DFT results

compound; symmetry; system; method; remark; top zone-centre optical mode [1/cm]
SrNbNO2; P4mm; +4.5% shear strain between [100] and [001]; PBEsol; without LO-TO splitting; 784
La6InAgZn4; I4/mmm; -; PET-OMat-S (machine-learned potential); without LO-TO splitting; 128
Rh3Ag2Sb; P-3m1; (0001) biaxial strain, ε = -1.2%; r2SCAN; without LO-TO splitting; 222
IrNiCu2; P4mm; -; PBEsol; without LO-TO splitting; 271